Calculated properties

| compound | system | method | remark | ΔE‡ (from the adsorbed state) [eV] | relative energy of the transition state (zero = separated reactants) [eV] | reverse activation barrier measured from the adsorbed final state [eV] | energetic span δE, max(Ej − Ei) with state j after state i, desorption included [eV] |
|---|---|---|---|---|---|---|---|
| hydroxylated (101) surface of α-cristobalite SiO2, 4.9 OH nm⁻², all single silanols | reaction O-WF5* + SiH4 → O-WHF4* + SiH3F (ligand swap with a co-reactant; following O-H* + WF6 → O-WF5* + HF; the grafted W is bonded to one O of the surface), 1.63 nm² cell | r²SCAN+rVV10 | not checked against measurements | 1.02 | 0.74 | 0.57 | 1.02 |